Q: What does r2SCAN+rVV10 give for MoTc in P-3m1?
A: The total magnetic moment per atom is 0.00 Bohr magnetons per atom.

Task: estimate the GGA-PBEsol result for the Mg3SiN(111) surface in Pm-3m.
Answer: work function 4.24 eV

Q: What does r2SCAN meta-GGA give for LaLuWB6 in Pbam?
A: The ΔHf is -0.57 eV/atom.

Task: estimate the r2SCAN's bands fitted to HSE06's (with spin-orbit coupling) result for LiCuO2 in C2/m (temperature: 600, bands: hse06, doping: 21).
Answer: band gap (+) or band overlap (−) of the band structure used, in HSE06 with SOC 2.32 eV